First-principles data

crystal; space group; case; experiment; functional; remark; result
Co3O8V2; P-1; -; -; PBEsol+SOC; -; total magnetic moment per atom 0.7 μB/atom
CrMoV2; Fm-3m; -; -; LDA; -; "DOS within ~0.2 eV of E_F 0.730 states/eV per atom; average band velocity magnitude at E_F 5.785 10⁵ m/s"
MgSe4W; P2/c; -; -; LAK; -; computed band gap 0.0 eV
NaHgSbTe4; I-4; -; -; HSE06; -; bulk elastic modulus 11 GPa
HfNV2; P4/nmm; -; -; r²SCAN; -; lowest optical phonon frequency at Γ (imaginary shown as negative) 81.11 cm^-1
Ga2V2Y; I4/mmm; external pressure of 20 GPa; -; HISS; -; mean atomic volume 15 A^3/atom
Al4As3GaP2; I-4m2; uniaxial [110] strain of +1.5%, laterally clamped; -; PBEsol; -; static ε_r 12
fluorite-type FeSi2; -; (111) in-plane biaxial strain of -0.5%; -; HSE06; without LO-TO splitting; highest Γ-point phonon frequency 336 cm^-1
I6Si2V; C2/m; -; -; PBEsol+DMFT; -; "largest local d moment surviving at long times in the paramagnet 2.998 Bohr magnetons; largest instantaneous d-shell magnetic moment 3.088 Bohr magnetons"
SrBaTi2N4; P4mm; -; -; DSH; -; computed min. direct gap 2.268 eV
Au2K3P2Rb; Pm; -; -; LDA; -; mean atomic volume 27 A^3/atom
Mg3In2O6; R3m; -; -; DD-r2SCANH; -; computed band gap 4.2 eV
Al3GaN3As; Cm; -; -; r²SCAN; -; "DOS within ~0.4 eV of E_F 0.031 states/eV per atom; highest zone-center phonon frequency of the computed cell 617.5 cm^-1; energy of mixing ΔE_mix (reference states: Ga4N3As and Al4N3As, both in space group Cm) -33.61 meV per atom"
CGe2Si2Zr; Imm2; +3% (100) biaxial strain, out-of-plane dimension fixed; -; r²SCAN; -; "DOS within ~0.2 eV of E_F 0.266 states/eV per atom; ⟨σ_∥⟩ (tension positive) 6.614 GPa"
Zr4RuPd; P4/mmm; -; -; SevenNet-0 (machine-learned potential); without LO-TO splitting; highest Γ-point phonon frequency 188 cm^-1
Mg3O2Se; Immm; -; -; PBEsol+D3(BJ); -; computed band gap 1.0 eV
O4SiZr; I4_1/amd; (110) in-plane biaxial strain of +3%; unstrained O4SiZr (zircon, I41/amd): static permittivity = 12 (ceramic, approximate value); r2SCAN+D3(BJ); -; static ε_r 14
AsGa3InSb3; R3m; -4.5% (0001) biaxial strain, out-of-plane dimension fixed; -; PBEsol; -; "DOS within ~0.2 eV of E_F 0.092 states/eV per atom; total energy per atom referenced to zero strain 49.44 meV per atom; ⟨σ_∥⟩ (tension positive) -6.800 GPa"
Cd2HgSTe3Zn; Amm2; -; -; PBEsol+U; -; energy of mixing ΔE_mix (reference states: Cd3ZnSTe3 and Hg3ZnSTe3, both in space group Amm2) -6.269 meV per atom
MgCdHgS3; Imm2; -; -; PBEsol; -; "a-axis length 4.108 Å; cell length b 4.110 Å; lattice parameter c 17.16 Å; ρ_calc 4.968 g/cm³; average nearest-neighbour interatomic distance 2.488 Å; average nearest-neighbor distance around S (CN = 4) 2.504 Å"
Nb2AuC; R-3m; -; -; HSE06; -; formation energy -0.5 eV per atom
HgN2; C2/m; -; -; PBEsol+U; -; computed min. direct gap 1.088 eV
S4SeTeY4; C2/m; -; -; r²SCAN; -; electron effective mass m* 0.45 m_0
Co2GaLiO4; I-42m; -; -; HSE06; not the ground state; total magnetic moment per atom 0.8 μB/atom